{"compound": "N_O point defect close to the interface of amorphous Al2O3 on amorphous In3GaZn2O8", "system": "2.4 Å into the amorphous In3GaZn2O8 from interface 1", "method": "TASK", "remark": "one site in one model; a metastable level in HSE06; the glass itself may hold the carrier; includes a wider rearrangement of the stack; its depth differs with its charge; the same calculation in HSE06 missed its lab check", "defect level (+5/+4) above EV of a-In3GaZn2O8 [eV]": 1.07}